{"compound": "Ag2AsBi5Si4", "space_group": "P1, no. 1", "method": "r2SCAN meta-GGA", "average distance from Bi to its 4 nearest neighbors [angstrom]": 2.756}
{"compound": "Ag2Si4BiAs5", "space_group": "P1", "method": "r2SCAN meta-GGA", "average distance from Bi to its 4 nearest neighbors [angstrom]": 2.710}
{"compound": "AsBiCu6Te8", "space_group": "Amm2, no. 38", "method": "r2SCAN meta-GGA", "average distance from Bi to its 4 nearest neighbors [angstrom]": 2.925}